Calculated properties

Pca2_1 ZrO₂(001) ferroelectric capacitor with RuAl(110) top and bottom electrodes in short circuit, single-domain slab with 8 cation planes, RuAl in the CsCl structure strained to fit it, atomically abrupt interfaces, polarization measured from the cubic fluorite structure
functional: r2SCAN+rVV10
remark: the same calculation in HSE06 missed its lab check
E_C − E_F at the interface that the polarisation points away from: 1.60 eV
electron SBH at the interface on the head side of the polarization vector: 1.78 eV
E_F − E_V at the interface that the polarisation points away from: 2.81 eV
hole SBH at the interface on the head side of the polarization vector: 2.63 eV

Nb (Im-3m, #229), tensile axis ∥ [110], all other σ_ij = 0
functional: r²SCAN
remark: not checked against measurements; approximate; only a few wavevectors were tested
σ_true at first loss of stability (elastic instability): 12.7 GPa
tensile engineering strain at first instability: 13.0 %

Si (Fd-3m, #227), silicon recoil atom, 4-fold coordinated by Si, 144 atoms in the cell, 0 K, knock-on direction ≈3° from [211] and 22° from an outward bond vector, Si atom 2.2 Å ahead and 0.9 Å off that line
functional: r2SCAN molecular dynamics
greatest distance of the primary recoil atom from its original site for an initial kinetic energy of 17.2 eV: 3.01 angstrom

amorphous Al₂O₃ film with Mo(110) top and bottom electrodes and 6.2 × 10¹⁴ cm⁻² of extra oxygen, O atom (bonded to 4 Al at 1.79 to 2.13 Å; 3.4 Å into the amorphous Al2O3 from the electrode's outer plane) in a stack
functional: LAK ΔSCF on r2SCAN geometries
remark: atoms' shifts narrowly missed their lab check; one small model of the interface; the stack has a lower, rebuilt form; the oxide's binding energies are probably too high
O 1s XPS peak position in binding energy (E_F = 0, calibrated to one measured peak): 532.26 eV

hexagonal La₂O₃, Mn(La), total magnetic moment 3 μB for q = +1 and 4 μB for q = 0, metastable configuration at q = +1
functional: HISS
remark: one charge is never the lowest (negative U); may be a broken-symmetry spin state; such values missed their lab check
vertical transition energy for radiative electron capture, initial charge state +1: 3.47 eV
vertical electron photoionization energy of the defect in charge state 0: 5.81 eV

adsorbed tin cluster of 4 atoms on clean MgO(100), unreacted with the surface
functional: HSE06+D3(BJ)//r2SCAN+rVV10
remark: the same calculation in r2SCAN+rVV10 missed its lab check; the flat form isn't level
energy of the heaped or upright form less the flat-lying form: 1.62 eV

HfO2 on In-terminated InP(001), P atom (bonded to 3 In at 2.51 to 2.54 Å; 2.0 Å into the InP from the interface) in a stack
functional: r2SCAN ΔSCF on HSE06 geometries
remark: atoms' shifts narrowly missed their lab check; one small model of the interface
P 2p core-level shift with respect to the mean binding energy in the InP interior: -0.42 eV

the aqueous cleavage of the Sn-N bond of Sn(OH)3-NHSn(OH)3 (a cluster model of the oxidised surface of a nitride of Sn) by HF2⁻, 3 further explicit waters, etchant at 1 mol/L, a path on which the metal first binds the new group
functional: PBE0-D3(BJ)/SMD//B3LYP-D4
remark: this method missed its lab check; includes the metal's uptake of water; the metal may hold too few waters; forms with a further bridge, which can be much lower, were left out
Gibbs free energy of the reactant complex relative to the separated reactants at 25 °C: -91.4 kJ mol⁻¹
Gibbs free energy of the first transition state (Sn-F bond formation and H transfer) relative to the separated reactants at 25 °C: -70.2 kJ mol⁻¹
free energy of intermediate 1 (bond not yet cleaved, new ligand other than water bound to the metal) at 25 °C with respect to the separated reactants: -115.1 kJ mol⁻¹
ΔG_TS2 (Sn-F bond forming + H transfer, T = 25 °C, relative to the free reactants): -64.7 kJ mol⁻¹
Gibbs free energy of the second intermediate (bond intact, new non-water ligand on the metal) relative to the separated reactants at 25 °C: -118.9 kJ mol⁻¹
Gibbs free energy of TS3 (Sn-N bond cleavage) relative to the separated reactants at 25 °C: -60.9 kJ mol⁻¹